DFT results

Compound; Space group; System; Functional; Remark; Result
TaC; Fm-3m; K migration by the vacancy mechanism, on Ta's site, paired with a vacancy of Ta; DFT (r2SCAN); this method missed its lab check; Q at fixed vacancy concentration 5.35 eV
bare In0.5Ga0.5As(110); -; etch step NF3(g) → F (on 1 In) + NF2 (on 1 As) (NF3 breaking its N-F bond), 1.46 nm² cell; transition-state theory on RPBE//r2SCAN+rVV10; "not checked against measurements; the alloy is an ordered stand-in"; "log10(r/s⁻¹) for barrier crossing per vacant site from the gas at 1 Torr and 25 °C -4.2; log10(r/s⁻¹) for barrier crossing per vacant site from the gas at 1 Torr and 250 °C -1.2; log10(r/s⁻¹) for barrier crossing per vacant site from the gas at 1 Torr and 600 °C 0.5"